First-principles data

Within r2SCAN+D3(BJ), Te_Se (site 2 of 3) in a sheet of Pt1 S1 Se1 (1 in every 9 substituted) (remark: doubtful: it includes the strain energy of another functional's geometry) is found to have a substitution energy of 0.25 eV.
Within PBEsol+SOC, inverse spinel Fe3O4 is found to have a density of states within about 0.4 eV of the Fermi level of 1.092 states/eV per atom, a largest spin moment on one atom of 3.752 μB and a largest orbital moment on one atom, in size of 0.057 μB. In experiments on it, the ordered moment is 3.82 μB (single crystal, for Fe, 298 K, A (tetrahedral) site, 1.2% Ti, room temperature uncertain).
The (100) surface of Mg1 Te1 in No. 136 (7.8 Å thick layer) was studied in r2SCAN, where its surface energy equals 0.10 J/m2.
A sheet of PdP2S6 in C2 (3 layers) was studied in PET-MAD-S 1.6+D3(BJ) (machine-learned potential), where its cleavage energy equals 0.34 J/m2.
C1 Ca1 F1 O3 Rb1 in No. 187 was studied in HSE06, where its calculated band gap equals 6.08 eV.
The (101) surface of Nb4VIr5 in P4/mmm (11.2 Å film) was studied in LDA, where its calculated band gap equals 0.00 eV.
A (110) film of Nb2WMo (about 9 Å thick) was studied in r2SCAN, where its calculated band gap equals 0.00 eV.
The (11-20) surface of Ru4 V3 Zn1 in No. 166 (8.4 Å thick layer) was studied in r2SCAN, where its mean distance to the nearest neighbour equals 2.470 Å, its distance between the film's outermost nuclei equals 6.781 Å and its shortest distance between two atoms equals 2.392 Å.